Calculated properties

SCAN run on C15 ZrV2 (Fd-3m, No. 227), -0.5% biaxial strain in the (110) plane finished: density of states within about 0.2 eV of the Fermi level = 1.905 states/eV per atom, energy relative to the unstrained cell = 0.037 meV/atom, mean in-plane stress, positive in tension = -0.252 GPa
SCAN run on BAlAsSb (Pmm2, No. 25) finished: density of states within about 0.2 eV of the Fermi level = 0.038 states/eV per atom
PBE run on TmN (thulium nitride) (Fm-3m, No. 225), +2.4% shear strain between [001] and [110] finished: density of states within about 0.2 eV of the Fermi level = 3.509 states/eV per atom, mean Fermi velocity = 0.723 10⁵ m/s, spin polarisation near the Fermi level = -92.92 %, largest spin moment on one atom = 1.714 μB, energy relative to the unstrained cell = 2.857 meV/atom, shear stress = 2.683 GPa
WC run on Pd-Ni compound PdNi2 (P-3m1, No. 164) (remark: doubtful: the cell isn't fully relaxed) finished: density of states within about 0.2 eV of the Fermi level = 1.160 states/eV per atom, mean Fermi velocity = 2.797 10⁵ m/s, largest spin moment on one atom = 0.001 μB
r2SCAN run on Hf-Co-Cu compound Hf2CoCu (P4/mmm, No. 123), on the lattice of Ti2CoCu finished: density of states within about 0.2 eV of the Fermi level = 0.638 states/eV per atom, mean Fermi velocity = 4.605 10⁵ m/s, spin polarisation near the Fermi level = 14.47 %, largest spin moment on one atom = 1.026 μB
LDA run on ordered Ta0.5Nb0.5Te2 (P-6m2, No. 187), +2% biaxial strain in the (0001) plane finished: density of states within about 0.2 eV of the Fermi level = 1.004 states/eV per atom
r2SCAN run on MoRuN2 (molybdenum ruthenium nitride) (P3m1, No. 156), at 10 GPa finished: density of states within about 0.2 eV of the Fermi level = 0.609 states/eV per atom
PBE run on Ta2Mo2CN3 (P4/mmm), at 8 GPa finished: density of states within about 0.2 eV of the Fermi level = 0.607 states/eV per atom
PBE run on TiPtIr2Si4 (titanium platinum iridium silicide) (Pm, No. 6) finished: density of states within about 0.2 eV of the Fermi level = 0.422 states/eV per atom
optB88-vdW run on ZrMoC2 (zirconium molybdenum carbide) (R-3m, No. 166) finished: density of states within about 0.2 eV of the Fermi level = 0.331 states/eV per atom, mean Fermi velocity = 4.862 10⁵ m/s
LDA run on Ir-Cu compound Ir2Cu (Fm-3m, No. 225) finished: density of states within about 0.2 eV of the Fermi level = 1.446 states/eV per atom, mean Fermi velocity = 3.614 10⁵ m/s
LDA run on TaWS4, sheet, -3% biaxial strain in its plane finished: density of states within about 0.2 eV of the Fermi level = 0.534 states/eV per atom, energy relative to the unstrained cell = 30.76 meV/atom, mean in-plane stress, positive in tension = -5.625 N/m
r2SCAN run on B2 NiSi (Pm-3m) finished: density of states within about 0.2 eV of the Fermi level = 0.238 states/eV per atom, mean Fermi velocity = 7.050 10⁵ m/s
LDA run on GaB3N2As2 (P3m1, No. 156) finished: density of states within about 0.2 eV of the Fermi level = 0.161 states/eV per atom
revPBE run on Ti-Ta-Ru compound TiTaRu2 (Fm-3m, No. 225), on the lattice of TiTaMo2 (remark: doubtful) finished: density of states within about 0.2 eV of the Fermi level = 0.995 states/eV per atom
PBE run on Hf2TiCN2 (I4mm, No. 107) finished: density of states within about 0.2 eV of the Fermi level = 0.315 states/eV per atom